Computed values

TlSnGaF₆ in P3; hybrid DFT (HSE06); theoretical VBM–CBM gap: 5.4 eV
Si₂CN₄ in Aea2; optB86b-vdW; theoretical VBM–CBM gap: 4.4 eV
U₂Ni₃Al in P6₃/mmc, +0.8% uniaxial strain along [11-20]; DFT (PBEsol); theoretical VBM–CBM gap: 0.0 eV
InAlB₂P₄ in P3m1; rVV10; theoretical VBM–CBM gap: 0.0 eV
Na₂TlCl₅ in I4mm; B3PW91; theoretical VBM–CBM gap: 4.0 eV
Ba2Pt3CuSn4 in P-4m2, at 0.5 GPa; HSEsol; theoretical VBM–CBM gap: 0.0 eV
ZrSn₃SSe₇ in P3m1; rVV10; theoretical VBM–CBM gap: 0.3 eV
NiCuPTe₂ in Cmc2₁; mBEEF; theoretical VBM–CBM gap: 0.0 eV
LiO2Br in P42/ncm, +1.2% biaxial strain in the (001) plane; DD-RSH-CAM; theoretical VBM–CBM gap: 5.1 eV
In₃AlP₂Sb₂ in Cm; hybrid DFT (HSE06); theoretical VBM–CBM gap: 0.8 eV
Li₂AgF₃ in P3̄m1, at 4.5 GPa; LAK; theoretical VBM–CBM gap: 2.8 eV
C₂Cl₆Zn in P2₁/c, at 2 GPa; DSH; theoretical VBM–CBM gap: 6.2 eV
ZrNb₃Si₂ in Fmm2, +2% biaxial strain in the (010) plane; DFT (r2SCAN); theoretical VBM–CBM gap: 0.0 eV
Ag2HgPbS2Te2 in C2, +1% uniaxial strain along [010]; DFT (r2SCAN); theoretical VBM–CBM gap: 0.0 eV
Fe₂VCSn in P4/mmm; r2SCAN+SOC (remark: not the ground state); theoretical VBM–CBM gap: 0.0 eV
Sn₂PtS₃Se₃ in P3m1, at 3 GPa; HSE06+D3; theoretical VBM–CBM gap: 0.7 eV
MgRh₄Ga₃ in Cmmm; DFT (r2SCAN); theoretical VBM–CBM gap: 0.0 eV
Ag₅Tl₃ in C2/m; HISS; theoretical VBM–CBM gap: 0.0 eV
Ti2Pd2GaSb in Pmn21; M08-SO; theoretical VBM–CBM gap: 2.7 eV
AlScPt₂Ga₂ in P3̄m1, on the lattice of MgScPt2Ga2; r2SCAN-L; theoretical VBM–CBM gap: 0.0 eV
YLuCl2Br4 in C2; rev-vdW-DF2; theoretical VBM–CBM gap: 3.7 eV
Na₃Mn₂BiO₆ in C2/m, at 10 GPa; hybrid DFT (HSE06); theoretical VBM–CBM gap: 2.3 eV
BaNb₇O₉ in P4/mmm; hybrid DFT (HSE06); theoretical VBM–CBM gap: 0.0 eV
AsS (arsenic monosulfide) in Fm3̄m, at 4.5 GPa; rev-vdW-DF2; theoretical VBM–CBM gap: 0.0 eV; vs experiment: AsS (α-realgar, P21/c) at ambient pressure: band gap = 2.4 eV